formula  space group  case  theory  remark  specific surface energy [J/m^2]  observed
Li2ClI  R-3m  (11-20) surface, 8.0 Å film  PBE  -  0.1  -
Li2ScBiS4  C2/m  (010) surface, 7.6 Å film  LDA  doubtful: it includes the strain energy of another functional's geometry  0.8  -
HfSiO4 (hafnium silicate)  Cmmm  (010) facet, film thickness 13.0 Å  PBEsol  -  1.3  -
Cd5S3Se2  R3m  (11-20) facet, film thickness 8.5 Å  PET-OMAD-S (machine-learned potential)  -  0.4  -
PdRh  P4/mmm  (110) facet, film thickness 11.5 Å  PBE  doubtful: it includes the strain energy of another functional's geometry  2.0  -
In2CTe  R3m  (11-20) facet, film thickness 8.0 Å  PET-OMAD-S+D3(BJ) (machine-learned potential)  -  0.8  -
WGe2 (tungsten digermanide)  I4/mmm  (001) facet, film thickness 8.2 Å  PBE  doubtful: it includes the strain energy of another functional's geometry  1.4  -
In2AlAs3  Imm2  (100) surface, 4.2 Å film  PBEsol  -  0.5  -
monoclinic hafnia  P21/c  (001) facet, film thickness 5.3 Å  PBEsol  doubtful: it includes the strain energy of another functional's geometry  1.4  -
In2S3 (indium(III) sulfide)  R-3c  (0001) facet, film thickness 8.8 Å  PBEsol  -  0.1  -
fcc cobalt  -  (111) facet, film thickness 10.0 Å  PET-OMat-S (machine-learned potential)  -  2.1  Co (Fm-3m): mean surface energy 2.282 J/m² (high temperature, near melting point)
Zn2Cd3Se4Te  Cm  (010) facet, film thickness 4.3 Å  SCAN  doubtful: it includes the strain energy of another functional's geometry  0.3  -
tetrataenite (FeNi)  -  (101) facet, film thickness 8.2 Å  CHGNet 0.3.0 (machine-learned potential)  -  1.1  -
wulfenite (lead molybdate)  -  (001) facet, film thickness 9.0 Å  PBEsol  -  0.3  -
ZrCoH3  Cmcm  (100) surface, 7.1 Å film  CHGNet 0.3.0 (machine-learned potential)  -  0.7  -
B-tantala  -  (001) facet, film thickness 13.4 Å  SCAN  doubtful: it includes the strain energy of another functional's geometry  1.8  -
Mn2CrSe3  Immm  (100) facet, film thickness 3.7 Å  PBEsol  -  0.6  -
InBAs2  R3m  (11-20) facet, film thickness 3.8 Å  PET-MAD-S 1.6 (machine-learned potential)  -  0.2  -
ZnTe (zinc telluride)  P63mc  (10-10) facet, film thickness 11.1 Å  LDA  doubtful: it includes the strain energy of another functional's geometry  0.5  ZnTe (F-43m): surface energy 0.56 J/m² ((110) face, fracture energy, fracture experiments)
alpha-hafnium  -  (10-10) facet, film thickness 5.5 Å  PET-OMAD-S (machine-learned potential)  -  1.8  -
GeSiN2O  P21  (001) facet, film thickness 9.6 Å  PBEsol  -  1.6  -
HfZr2N3  Immm  (001) surface, 4.8 Å film  PBEsol  -  2.9  -
α-Bi2O3  P21/c  (010) surface, 8.1 Å film  SevenNet-l3i5 (machine-learned potential)  -  0.2  -
PdF2-type magnesium fluoride  -  (001) facet, film thickness 4.9 Å  PBEsol  -  0.8  -